Simulation summary

formula	space group	system	method	remark	result
Mn2CoAl	F-43m	Ga at the Co position (GaCo), 1 out of 8	r²SCAN+rVV10	doubtful: the run may have ended in a false, metastable or unconverged electronic or spin state	total spin moment per cell 68 Bohr magnetons; largest single-site spin moment (m_max) 3.840 Bohr magnetons
HfTi2VSi8	P1	neutral Ti vacancy defect (Va_Ti) (site 2 of 2), 36-site supercell, all Δμ = 0 relative to the elemental phases	MS-PBEl	doubtful: it includes the strain energy of another functional's geometry	formation energy 2.25 eV